We ran r2SCAN + a Boltzmann size-effect model on NbRh3 (P6_3/mmc, No. 194) ((0001) single crystal, transport along [11-20], fully diffuse surface scattering (p = 0)) (remark: not checked against measurements; its bulk resistivity comes from a calculation that missed its lab check) and found that its electrical resistivity as a 5 nm thin film at 295 K is 18.6 uOhm cm, its electrical resistivity as a 10 nm thin film at 295 K is 15.2 uOhm cm and its electrical resistivity as a 20 nm thin film at 295 K is 13.3 uOhm cm. We ran rev-vdW-DF2 on Mo(NH2)Cl2/β-Mo2N(001) (mixed Mo/N termination) (remark: some starts fell apart, so it may be short-lived) and found that its net Bader charge of the adsorbate is -0.90 e, its adsorption-induced work function change at a coverage of one adsorbate per 1.08 nm² is 0.04 eV and its highest harmonic vibrational frequency of the adsorbate is 3408 cm⁻¹. When the reaction Al* + 3 HCl(g) + 2 pyridine(g) → Al vacancy holding 3 H + AlCl3(py)2(g) (py = pyridine) at a top Al atom (originally bonded to 3 O) on α-Al2O3 (0001), clean surface (lateral cell area of 1.37 nm²) is calculated with ωB97M-V//r2SCAN+rVV10 (remark: not checked against measurements), the total reaction energy per atom removed is -3.76 eV. We ran r²SCAN on an interstitial O2 molecule in a-InZnO with In:Zn = 1:1 (next to a void, where at charge 0 it settles as triplet-state O2, both O atoms lacking metal bonds, Fermi level at the bottom of the conduction band, O2 gas as the reference state) (remark: a learned potential made the glass; not checked against measurements, and a related check on crystals missed; without dispersion; one site in one model; in a larger cell the conduction band may take its electrons) and found that its formation energy at charge -2 is 0.33 eV. We ran B3LYP-D4/C-PCM on the first transition state in the aqueous cleavage of the Ge-S bond of Ge(OH)3-SGeH3 (a cluster model of sulfur-passivated germanium) by acid hydrolysis with H3O⁺ (3 further explicit waters, etchant at 1 mol/L, associative path; at this point: Ge-O forms and 2 H transfers) and found that its d(Ge–S) for the bond to the leaving group is 2.374 Å, its imaginary frequency (absolute value) is 469 cm⁻¹, its germanium–oxygen separation along the forming bond is 2.085 Å and its forming bond–leaving group bond angle is 176 degrees. When the gas-phase ion-pair dissociation e⁻ + TeOCl → TeCl⁺ + O⁻ + e⁻ is calculated with r2SCAN-D4//ωB97X-D3(BJ) (remark: not checked against measurements), the thermodynamic threshold energy at 0 K is 11.15 eV. When the gas-phase dissociative electron attachment e⁻ + ZrCpCl2 → ZrCpCl⁻ + Cl is calculated with PBE0-D3(BJ)//ωB97X-D3(BJ) (remark: not checked against measurements; a ground state's spin is unsure), the thermodynamic threshold energy at 0 K is 4.21 eV. When an Ir atom occupying a Si lattice site (Ir_Si) in α-quartz SiO2 (P3_221, No. 154) (charge 0, spin 3/2, about C1 symmetry, nucleus: Ir with 4 O at 1.84 to 1.86 Å, part of the defect and with the most spin) is calculated with PBEsol on HSE06 geometries (remark: transition-metal guests' couplings missed their lab check; much of the isotropic part may be the PAW potential's error; the PAW potential made test molecules' isotropic parts too large; the orbital term is left out, and may be large; the isotropic part lacks core polarization), the isotropic ¹⁹³Ir hyperfine coupling a is -55.3 MHz. We ran harmonic transition-state theory on RPBE//rev-vdW-DF2 on CH3CH* → CH2CH* + H* on the Si-terminated Mo5Si3(110) surface and found that its decadic logarithm of the forward rate coefficient in s⁻¹ at 200 °C is 2.3, its decadic logarithm of the forward rate coefficient in s⁻¹ at 300 °C is 4.1, its decadic logarithm of the forward rate coefficient in s⁻¹ at 400 °C is 5.3 and its log10 of the site-normalized backward rate constant in s⁻¹ at unit coverages, 300 °C is 5.1. We ran transition-state theory on ωB97M(2)//PBE0-D3(BJ) on the gas-phase reaction W(OiPr)6 → W(OH)(OiPr)5 + propene (remark: not checked against measurements) and found that its log10 k∞ (s⁻¹) at 200 °C is -11.3, its log10 k∞ (s⁻¹) at 300 °C is -6.8 and its log10 k∞ (s⁻¹) at 400 °C is -3.6. When gaseous Al(vinyl)2⁺ (singlet, cation of: divinylaluminium) is calculated with ωB97X-D3(BJ), the distance from central Al to ligand C is 1.889 Å and the angle subtended at Al by two C atoms is 177 degrees. When the reaction La(hfac)3* → La vacancy + La(hfac)3(g) at a top La atom (originally bonded to 8 Cl) on LaCl3(10-10) (1.96 nm² cell) is calculated with HSE06-D3(BJ)//r2SCAN+rVV10 (remark: not checked against measurements; a state may be metastable), the E_des of the etch product is 3.59 eV. When one impact of a neutral 15 eV Ar atom on Br-passivated 2×1 Si(100) surface with each dimer atom capped by a single Br (incident along the normal, aimed at a point 0.1 Å from the middle of the widest gap between the top atoms, on a line that passes 1.90 Å from Si 1.2 Å below the top and 0.15 Å from Si 2.5 Å below the top, slab at 0 K) is calculated with RPBE on r2SCAN geometries (remark: not checked against measurements; a longer run might end differently; one trajectory, not a mean; too near zero to tell its sign), the lasting energy change (of the relaxed slab holding the Ar and whatever left it, at rest, over the untouched slab and the free projectile) is 0.15 eV. When a bilayer of WSSe (Se-W-S from the bottom) on MoSe2 sliding from AbA BcB to AbA CaC stacking (site order bottom to top, uppercase = anion, coherently strained layers) is calculated with LDA (remark: not checked against measurements), the unit-cell parameter is 3.216 Å, the change in the electrostatic potential discontinuity, top-side minus bottom-side vacuum is 117.4 mV, the switchable 2D polarisation (half the magnitude of the change in vertical dipole per unit area) is 0.520 pC/m, the sliding energy barrier from AbA CaC stacking is 19.24 meV per unit cell, the activation energy per unit area for sliding away from the AbA CaC registry is 2.148 meV/Å² and the sliding barrier (out of AbA BcB stacking) is 16.80 meV per unit cell. We ran r²SCAN on a defect pair of a N atom occupying an O lattice site and a N atom occupying an O lattice site (N_O–N_O) in m-HfO2 (charge +4, at a 3-fold site of O, C1 symmetry, atom: the other of the defect's two N, with 1 N and 2 Hf as neighbours) and found that its largest eigenvalue of the on-site force-constant matrix (all other atoms held fixed) is 128.7 eV/Å², its second-largest eigenvalue of the single-atom Hessian (all other atoms frozen) is 7.55 eV/Å² and its on-site force constant along the softest direction (all other atoms fixed) is 5.13 eV/Å². We ran r²SCAN on a Ta interstitial (Ta_i) in cubic AlP and found that its Ta–P nearest-neighbour bond length for charge +3 is 2.59 Å, its Ta–Al nearest-neighbour bond length for charge +2 is 2.60 Å, its Ta–Al nearest-neighbour bond length for charge +1 is 2.53 Å and its Ta–Al nearest-neighbour bond length for charge 0 is 2.51 Å.